Computed values

SrAu11Zn (space group C2/m, no. 12)
functional: DFT (r2SCAN)
absorptive part ε2 of the interband dielectric function averaged from 800 to 2500 nm: 41

CaAlC (space group R-3m, no. 166)
functional: r2SCAN+rVV10
absorptive part ε2 of the interband dielectric function averaged from 800 to 2500 nm: 8.9

LaFe6Si6 (space group P6/mmm, no. 191)
functional: DFT (r2SCAN)
absorptive part ε2 of the interband dielectric function averaged from 800 to 2500 nm: 36

LiPdAu2O4 (space group C2/m, no. 12)
functional: DFT (r2SCAN)
absorptive part ε2 of the interband dielectric function averaged from 800 to 2500 nm: 6.3

TiTe3 (space group Cmcm, no. 63)
functional: r2SCAN+rVV10
absorptive part ε2 of the interband dielectric function averaged from 800 to 2500 nm: 16

Fe2ZnAl3 (space group P4/mmm, no. 123)
functional: DFT (r2SCAN)
absorptive part ε2 of the interband dielectric function averaged from 800 to 2500 nm: 37

YPt3Cu2 (space group P6/mmm, no. 191)
functional: DFT (r2SCAN)
absorptive part ε2 of the interband dielectric function averaged from 800 to 2500 nm: 39

YScAu2Si2 (space group P3m1)
functional: DFT (r2SCAN)
absorptive part ε2 of the interband dielectric function averaged from 800 to 2500 nm: 15

Ho3Cu4Sn4 (space group Immm, no. 71)
functional: DFT (r2SCAN)
absorptive part ε2 of the interband dielectric function averaged from 800 to 2500 nm: 21

Ir2ZnGe (space group P4/mmm, no. 123)
functional: DFT (r2SCAN)
absorptive part ε2 of the interband dielectric function averaged from 800 to 2500 nm: 23

Sr5Al6 (space group P-6m2)
functional: DFT (r2SCAN)
absorptive part ε2 of the interband dielectric function averaged from 800 to 2500 nm: 30

Y2Ir3Si5 (space group Ibam, no. 72)
functional: DFT (r2SCAN)
absorptive part ε2 of the interband dielectric function averaged from 800 to 2500 nm: 30